Task: estimate the r²SCAN result for a bismuth atom occupying a magnesium lattice site (BiMg) in ordered Mg0.125Zn0.875Se (F-43m, cubic) (alloy with an ordered atomic arrangement).
Answer: Bader charge of the Bi atom (defect charge +1) 1.10 e